DFT results

Task: estimate the LDA result for BaLiOH (P4/nmm).
Answer: stiffness matrix element C13 22.73 GPa, stiffness matrix element C33 130.0 GPa, stiffness matrix element C44 30.65 GPa, Poisson's ratio νH in the Hill approximation 0.246, longitudinal acoustic velocity (polycrystalline average) 4.846 km/s and vt (polycrystal) 2.814 km/s